Computed values

Q: What does r2SCAN meta-GGA give for an In atom (bonded to 5 O; 3.28 Å from the defect) at an O vacancy holding two H (charge +2; as one H on metal and a hydroxyl; the missing O was bonded to 3 In and 1 Zn; nearest metals In at 2.1 Å, In at 2.1 Å, In at 2.6 Å, Zn at 2.7 Å and Ga at 3.2 Å) in InGaZnO₄ (amorphous, quench rate = 3 K/ps) (remark: not checked against measurements; a learned potential made the glass; without the cell's charged background, about 0.2 eV higher per unit of positive charge; with the core hole its sign may differ)?
A: The initial-state In 1s binding-energy shift (relative to its element's mean in the defect-free film) is -0.12 eV and the initial-state In 1s binding-energy shift (relative to the same atom without the defect) is 0.16 eV.

Task: estimate the r2SCAN meta-GGA result for an In atom (bonded to 5 O; 2.64 Å from the defect) at interstitial H (charge -1; as H on metal; nearest metals In at 1.8 Å, In at 2.0 Å, Ga at 2.1 Å, In at 2.6 Å and In at 3.5 Å) in a-In–Ga–Zn–O with cation ratio In:Ga:Zn = 4:2:3 (remark: not checked against measurements; a learned potential made the glass; usually not the lowest form at this charge; without the cell's charged background, about 0.2 eV higher per unit of positive charge; with the core hole its sign may differ).
Answer: initial-state In 1s binding-energy shift (relative to its element's mean in the defect-free film) 0.07 eV and initial-state In 1s binding-energy shift (relative to the same atom without the defect) -0.14 eV

Task: estimate the r2SCAN meta-GGA result for an In atom (bonded to 5 O; 3.85 Å from the defect) at an O vacancy (charge 0; the missing O was bonded to 2 In and 1 Ga; nearest metals Ga at 1.5 Å, In at 1.7 Å, In at 2.7 Å, Ga at 3.1 Å and Ga at 3.2 Å) in non-crystalline In-Ga oxide of metal composition In:Ga = 1:1 (remark: not checked against measurements; a learned potential made the glass; with the core hole its sign may differ).
Answer: initial-state In 1s binding-energy shift (relative to its element's mean in the defect-free film) 0.17 eV and initial-state In 1s binding-energy shift (relative to the same atom without the defect) 0.08 eV

Q: What does r2SCAN meta-GGA give for an In atom (bonded to 6 O; 3.32 Å from the defect) at interstitial H (charge -1; as a hydroxyl; nearest metals Zn at 2.5 Å, In at 2.6 Å, In at 2.6 Å, In at 3.0 Å and In at 3.3 Å) in a-In–Ga–Zn–O with cation ratio In:Ga:Zn = 10:1:1 (remark: not checked against measurements; a learned potential made the glass; it may ionize in a larger cell; metals trap two of the electrons, and in HSE06 such forms are almost never as stable as charge +1; without the cell's charged background, about 0.2 eV higher per unit of positive charge; with the core hole its sign may differ)?
A: The initial-state In 1s binding-energy shift (relative to its element's mean in the defect-free film) is 0.03 eV and the initial-state In 1s binding-energy shift (relative to the same atom without the defect) is 0.09 eV.

Q: What does r2SCAN meta-GGA give for an In atom (bonded to 5 O; to 6 O without the defect; 3.83 Å from the defect) at interstitial H (charge -1; as H on metal; nearest metals In at 1.9 Å, In at 2.0 Å, Ga at 2.8 Å, Ga at 3.2 Å and In at 3.4 Å) in amorphous In-Ga oxide (In:Ga = 3:1) (remark: not checked against measurements; a learned potential made the glass; usually not the lowest form at this charge; without the cell's charged background, about 0.2 eV higher per unit of positive charge; with the core hole its sign may differ)?
A: The initial-state In 1s binding-energy shift (relative to its element's mean in the defect-free film) is 0.20 eV and the initial-state In 1s binding-energy shift (relative to the same atom without the defect) is -0.02 eV.

Task: estimate the r2SCAN meta-GGA result for an In atom (with a share of the trapped electrons; neighbours O at 2.09, 2.20 and 2.33 Å; nearest metal In at 3.11 Å; 2.05 Å from the defect) at an O vacancy holding one H (charge -1; as H on metal; the missing O was bonded to 3 In; nearest metals In at 2.0 Å, In at 2.0 Å, In at 2.2 Å, In at 3.3 Å and In at 3.8 Å) in non-crystalline In-Zn oxide of metal composition In:Zn = 2:1 (remark: not checked against measurements; a learned potential made the glass; the structure isn't a minimum in HSE06; it may ionize in a larger cell; metals trap two of the electrons, and in HSE06 such forms are almost never as stable as charge +1; includes a lasting rearrangement of the glass; without the cell's charged background, about 0.2 eV higher per unit of positive charge; with the core hole its sign may differ).
Answer: initial-state In 1s binding-energy shift (relative to its element's mean in the defect-free film) 0.32 eV and initial-state In 1s binding-energy shift (relative to the same atom without the defect) 0.69 eV

Q: What does r2SCAN meta-GGA give for an In atom (bonded to 5 O; 3.70 Å from the defect) at interstitial H (charge +1; as a hydroxyl; nearest metals Zn at 2.5 Å, In at 2.5 Å, Ga at 2.6 Å, Zn at 2.7 Å and Zn at 3.0 Å) in a-In–Ga–Zn–O with cation ratio In:Ga:Zn = 5:1:6 (remark: not checked against measurements; a learned potential made the glass; includes a lasting rearrangement of the glass; without the cell's charged background, about 0.2 eV higher per unit of positive charge; with the core hole its sign may differ)?
A: The initial-state In 1s binding-energy shift (relative to its element's mean in the defect-free film) is -0.08 eV and the initial-state In 1s binding-energy shift (relative to the same atom without the defect) is -0.12 eV.

Task: estimate the r2SCAN meta-GGA result for an In atom (bonded to 6 O; 3.79 Å from the defect) at an O vacancy (charge +2; the missing O was bonded to 3 In and 1 Zn; nearest metals In at 2.3 Å, In at 2.7 Å, Zn at 2.7 Å, In at 2.8 Å and In at 3.4 Å) in a-In–Ga–Zn–O with cation ratio In:Ga:Zn = 5:1:3 (remark: not checked against measurements; a learned potential made the glass; includes a lasting rearrangement of the glass; without the cell's charged background, about 0.2 eV higher per unit of positive charge; with the core hole its sign may differ).
Answer: initial-state In 1s binding-energy shift (relative to its element's mean in the defect-free film) 0.06 eV and initial-state In 1s binding-energy shift (relative to the same atom without the defect) -0.13 eV

Q: What does r2SCAN meta-GGA give for an In atom (bonded to 5 O; to 6 O without the defect; 2.19 Å from the defect) at an O vacancy (charge +2; the missing O was bonded to 2 In and 2 Zn; nearest metals Zn at 1.9 Å, In at 2.2 Å, In at 2.3 Å, Zn at 2.5 Å and In at 3.6 Å) in a-In–Ga–Zn–O with cation ratio In:Ga:Zn = 3:1:2 (remark: not checked against measurements; a learned potential made the glass; without the cell's charged background, about 0.2 eV higher per unit of positive charge; with the core hole its sign may differ)?
A: The initial-state In 1s binding-energy shift (relative to its element's mean in the defect-free film) is 0.28 eV and the initial-state In 1s binding-energy shift (relative to the same atom without the defect) is 0.38 eV.

Q: What does r2SCAN meta-GGA give for an In atom (bonded to 5 O; 3.88 Å from the defect) at an O vacancy holding two H (charge +2; as one H on metal and a hydroxyl; the missing O was bonded to 2 In, 1 Ga and 1 Zn; nearest metals Ga at 1.7 Å, In at 2.2 Å, Zn at 2.6 Å, In at 2.7 Å and Ga at 3.7 Å) in amorphous In-Ga-Zn oxide (In:Ga:Zn = 1:3:2) (remark: not checked against measurements; a learned potential made the glass; without the cell's charged background, about 0.2 eV higher per unit of positive charge; with the core hole its sign may differ)?
A: The initial-state In 1s binding-energy shift (relative to its element's mean in the defect-free film) is -0.03 eV and the initial-state In 1s binding-energy shift (relative to the same atom without the defect) is 0.03 eV.

Q: What does r2SCAN meta-GGA give for an In atom (bonded to 5 O; 3.66 Å from the defect) at an O vacancy holding one H (charge +1; as H on metal; the missing O was bonded to 2 In and 1 Zn; nearest metals In at 1.9 Å, In at 2.2 Å, Zn at 3.0 Å, Ga at 3.2 Å and In at 3.7 Å) in a-In–Ga–Zn–O with cation ratio In:Ga:Zn = 3:1:1 (remark: not checked against measurements; a learned potential made the glass; includes a lasting rearrangement of the glass; without the cell's charged background, about 0.2 eV higher per unit of positive charge; with the core hole its sign may differ)?
A: The initial-state In 1s binding-energy shift (relative to its element's mean in the defect-free film) is 0.43 eV and the initial-state In 1s binding-energy shift (relative to the same atom without the defect) is 0.15 eV.

Q: What does r2SCAN meta-GGA give for an In atom (bonded to 6 O; 3.68 Å from the defect) at interstitial H (charge -1; as a hydroxyl; nearest metals Ga at 2.4 Å, Ga at 2.4 Å, Ga at 2.5 Å, In at 2.7 Å and In at 2.9 Å) in a-In–Ga–Zn–O with cation ratio In:Ga:Zn = 1:4:1 (remark: not checked against measurements; a learned potential made the glass; metals trap two of the electrons, and in HSE06 such forms are almost never as stable as charge +1; includes a lasting rearrangement of the glass; without the cell's charged background, about 0.2 eV higher per unit of positive charge; with the core hole its sign may differ)?
A: The initial-state In 1s binding-energy shift (relative to its element's mean in the defect-free film) is -0.62 eV and the initial-state In 1s binding-energy shift (relative to the same atom without the defect) is -0.31 eV.